DFT results

compound, space group, theory, remark, result
monoclinic Cu2MgSiTe3S, "Cm, no. 8", r2SCAN and r2SCAN+rVV10, signs depend on the cell's orientation, clamped-ion electro-optic coefficient r42 -3.55 pm/V; clamped-ion electro-optic coefficient r23 -3.81 pm/V; clamped-ion electro-optic coefficient r51 2.06 pm/V; clamped-ion electro-optic coefficient r13 2.37 pm/V; clamped-ion electro-optic coefficient r33 -1.43 pm/V; clamped-ion electro-optic coefficient r53 0.77 pm/V
triclinic SrLaTa2O3N3, "P1, no. 1", r²SCAN, signs depend on the cell's orientation, clamped-ion electro-optic coefficient r33 3.69 pm/V; clamped-ion electro-optic coefficient r31 -0.57 pm/V; clamped-ion electro-optic coefficient r42 1.09 pm/V; clamped-ion electro-optic coefficient r23 1.22 pm/V; clamped-ion electro-optic coefficient r51 0.90 pm/V; clamped-ion electro-optic coefficient r13 0.97 pm/V
Li4Zn(NH2)6, C2221, r²SCAN, signs depend on the cell's orientation, clamped-ion electro-optic coefficient r63 -0.62 pm/V; clamped-ion electro-optic coefficient r52 -0.67 pm/V; clamped-ion electro-optic coefficient r41 -0.62 pm/V
MgTiIrAl, F-43m, r²SCAN, signs depend on the cell's orientation, clamped-ion electro-optic coefficient r41 -0.53 pm/V
monoclinic ordered YAgSe0.5S1.5, "Cm, no. 8", r²SCAN, signs depend on the cell's orientation, clamped-ion electro-optic coefficient r33 0.74 pm/V; clamped-ion electro-optic coefficient r51 -0.11 pm/V; clamped-ion electro-optic coefficient r11 0.37 pm/V; clamped-ion electro-optic coefficient r13 -0.11 pm/V; clamped-ion electro-optic coefficient r53 -0.47 pm/V; clamped-ion electro-optic coefficient r42 0.19 pm/V
monoclinic ordered AuInSe1.5S0.5, "C2, no. 5", r2SCAN and r2SCAN+rVV10, signs depend on the cell's orientation, clamped-ion electro-optic coefficient r61 -2.96 pm/V; clamped-ion electro-optic coefficient r41 1.80 pm/V; clamped-ion electro-optic coefficient r12 -3.04 pm/V; clamped-ion electro-optic coefficient r63 1.87 pm/V; clamped-ion electro-optic coefficient r52 1.82 pm/V; clamped-ion electro-optic coefficient r43 1.54 pm/V
orthorhombic La4O4S3, "Amm2, no. 38", r²SCAN, signs depend on the cell's orientation, clamped-ion electro-optic coefficient r13 0.71 pm/V; clamped-ion electro-optic coefficient r33 0.46 pm/V; clamped-ion electro-optic coefficient r51 0.98 pm/V; clamped-ion electro-optic coefficient r23 -0.06 pm/V; clamped-ion electro-optic coefficient r42 -0.06 pm/V
hexagonal indium monosulfide, "P-6m2, no. 187", r2SCAN and r2SCAN+rVV10, signs depend on the cell's orientation, clamped-ion electro-optic coefficient r22 2.55 pm/V
Sr2BiIn3O8, R3m, r²SCAN, signs depend on the cell's orientation, clamped-ion electro-optic coefficient r33 -2.61 pm/V; clamped-ion electro-optic coefficient r13 -0.38 pm/V; clamped-ion electro-optic coefficient r22 -0.24 pm/V; clamped-ion electro-optic coefficient r51 -0.39 pm/V
beta-mercuric iodate, -, r2SCAN and r2SCAN+rVV10, signs depend on the cell's orientation, clamped-ion electro-optic coefficient r22 1.09 pm/V; clamped-ion electro-optic coefficient r61 0.93 pm/V; clamped-ion electro-optic coefficient r52 0.33 pm/V; clamped-ion electro-optic coefficient r12 1.00 pm/V; clamped-ion electro-optic coefficient r43 0.97 pm/V; clamped-ion electro-optic coefficient r32 1.04 pm/V
rhombohedral SrCa2WO6, "R3, no. 146", r²SCAN, signs depend on the cell's orientation, clamped-ion electro-optic coefficient r33 -0.47 pm/V; clamped-ion electro-optic coefficient r13 -0.16 pm/V; clamped-ion electro-optic coefficient r51 -0.16 pm/V; clamped-ion electro-optic coefficient r22 0.56 pm/V; clamped-ion electro-optic coefficient r11 0.28 pm/V; clamped-ion electro-optic coefficient r41 0.00 pm/V
trigonal SrSiTeO6, "P312, no. 149", r²SCAN, signs depend on the cell's orientation, clamped-ion electro-optic coefficient r22 1.09 pm/V; clamped-ion electro-optic coefficient r41 0.00 pm/V
orthorhombic zirconium tungstate, "Pmn2_1, no. 31", r²SCAN, signs depend on the cell's orientation, clamped-ion electro-optic coefficient r33 0.93 pm/V; clamped-ion electro-optic coefficient r23 0.09 pm/V; clamped-ion electro-optic coefficient r42 0.09 pm/V; clamped-ion electro-optic coefficient r13 0.12 pm/V; clamped-ion electro-optic coefficient r51 0.13 pm/V
monoclinic KLaGeSe4, "P2_1, no. 4", r2SCAN and r2SCAN+rVV10, signs depend on the cell's orientation, clamped-ion electro-optic coefficient r22 -2.42 pm/V; clamped-ion electro-optic coefficient r32 0.82 pm/V; clamped-ion electro-optic coefficient r52 0.06 pm/V; clamped-ion electro-optic coefficient r12 0.56 pm/V; clamped-ion electro-optic coefficient r61 0.56 pm/V; clamped-ion electro-optic coefficient r43 0.62 pm/V
tetragonal BeZnGe2As4, "I-4, no. 82", r²SCAN, signs depend on the cell's orientation, clamped-ion electro-optic coefficient r63 -2.82 pm/V; clamped-ion electro-optic coefficient r41 -2.76 pm/V; clamped-ion electro-optic coefficient r51 0.36 pm/V; clamped-ion electro-optic coefficient r13 0.37 pm/V
orthorhombic Ag2PbGeS4, "Ama2, no. 40", r²SCAN, signs depend on the cell's orientation, clamped-ion electro-optic coefficient r51 1.69 pm/V; clamped-ion electro-optic coefficient r33 0.48 pm/V; clamped-ion electro-optic coefficient r13 1.60 pm/V; clamped-ion electro-optic coefficient r23 -1.22 pm/V; clamped-ion electro-optic coefficient r42 -1.22 pm/V
orthorhombic Pb15TiO17, "Pmm2, no. 25", r2SCAN and r2SCAN+rVV10, signs depend on the cell's orientation, clamped-ion electro-optic coefficient r51 0.25 pm/V; clamped-ion electro-optic coefficient r23 0.28 pm/V; clamped-ion electro-optic coefficient r13 0.22 pm/V; clamped-ion electro-optic coefficient r42 0.32 pm/V; clamped-ion electro-optic coefficient r33 0.03 pm/V
rhombohedral magnesium selenide, "R3m, no. 160", r2SCAN and r2SCAN+rVV10, signs depend on the cell's orientation, clamped-ion electro-optic coefficient r33 -0.50 pm/V; clamped-ion electro-optic coefficient r13 0.39 pm/V; clamped-ion electro-optic coefficient r22 -0.22 pm/V; clamped-ion electro-optic coefficient r51 0.38 pm/V
AgGaSiS4, I-4, r²SCAN, signs depend on the cell's orientation, clamped-ion electro-optic coefficient r41 1.79 pm/V; clamped-ion electro-optic coefficient r63 1.76 pm/V; clamped-ion electro-optic coefficient r13 -1.90 pm/V; clamped-ion electro-optic coefficient r51 -1.93 pm/V
Ag2MgGeS4, Pmn21, r²SCAN, signs depend on the cell's orientation, clamped-ion electro-optic coefficient r33 -1.89 pm/V; clamped-ion electro-optic coefficient r23 0.66 pm/V; clamped-ion electro-optic coefficient r42 0.66 pm/V; clamped-ion electro-optic coefficient r51 -0.14 pm/V; clamped-ion electro-optic coefficient r13 -0.16 pm/V
orthorhombic BaAu2GeS4, "I222, no. 23", r2SCAN and r2SCAN+rVV10, signs depend on the cell's orientation, clamped-ion electro-optic coefficient r41 -1.62 pm/V; clamped-ion electro-optic coefficient r52 -1.41 pm/V; clamped-ion electro-optic coefficient r63 -1.33 pm/V
orthorhombic gallium(III) selenide, -, r2SCAN and r2SCAN+rVV10, signs depend on the cell's orientation, clamped-ion electro-optic coefficient r51 3.87 pm/V; clamped-ion electro-optic coefficient r13 3.79 pm/V; clamped-ion electro-optic coefficient r42 -3.05 pm/V; clamped-ion electro-optic coefficient r23 -2.97 pm/V; clamped-ion electro-optic coefficient r33 1.84 pm/V
trigonal Sr3Ga3Ge2SbO14, "P321, no. 150", r²SCAN, signs depend on the cell's orientation, clamped-ion electro-optic coefficient r11 0.46 pm/V; clamped-ion electro-optic coefficient r41 0.00 pm/V
trigonal Sc2WO6, "P321, no. 150", r²SCAN, signs depend on the cell's orientation, clamped-ion electro-optic coefficient r11 0.19 pm/V; clamped-ion electro-optic coefficient r41 0.00 pm/V
Sc3AlO6, Cmc21, r²SCAN, signs depend on the cell's orientation, clamped-ion electro-optic coefficient r33 0.49 pm/V; clamped-ion electro-optic coefficient r23 -0.10 pm/V; clamped-ion electro-optic coefficient r51 -0.26 pm/V; clamped-ion electro-optic coefficient r13 -0.26 pm/V; clamped-ion electro-optic coefficient r42 -0.10 pm/V
tetragonal LaAg5F8, "I-4m2, no. 119", r²SCAN, signs depend on the cell's orientation, clamped-ion electro-optic coefficient r13 0.49 pm/V; clamped-ion electro-optic coefficient r51 0.49 pm/V
monoclinic AuGeP, "C2, no. 5", r²SCAN, signs depend on the cell's orientation, clamped-ion electro-optic coefficient r32 2.94 pm/V; clamped-ion electro-optic coefficient r43 2.33 pm/V; clamped-ion electro-optic coefficient r12 -1.29 pm/V; clamped-ion electro-optic coefficient r22 -0.49 pm/V; clamped-ion electro-optic coefficient r61 -0.99 pm/V; clamped-ion electro-optic coefficient r63 0.50 pm/V
half-Heusler ThPtSn, -, r²SCAN, signs depend on the cell's orientation, clamped-ion electro-optic coefficient r41 2.27 pm/V
tetragonal Ag2InBSe4, "I-4, no. 82", r²SCAN, signs depend on the cell's orientation, clamped-ion electro-optic coefficient r51 3.56 pm/V; clamped-ion electro-optic coefficient r41 2.07 pm/V; clamped-ion electro-optic coefficient r13 3.51 pm/V; clamped-ion electro-optic coefficient r63 2.04 pm/V
tetragonal BPSe4, "I-4, no. 82", r²SCAN, signs depend on the cell's orientation, clamped-ion electro-optic coefficient r41 -3.60 pm/V; clamped-ion electro-optic coefficient r63 -3.58 pm/V; clamped-ion electro-optic coefficient r13 -1.74 pm/V; clamped-ion electro-optic coefficient r51 -1.75 pm/V
trigonal ordered MgTe0.5S0.5, "P3m1, no. 156", r2SCAN and r2SCAN+rVV10, signs depend on the cell's orientation, clamped-ion electro-optic coefficient r33 0.31 pm/V; clamped-ion electro-optic coefficient r13 -0.34 pm/V; clamped-ion electro-optic coefficient r22 0.16 pm/V; clamped-ion electro-optic coefficient r51 -0.33 pm/V
cubic RhSbSe, "P2_13, no. 198", r²SCAN, signs depend on the cell's orientation, clamped-ion electro-optic coefficient r41 0.16 pm/V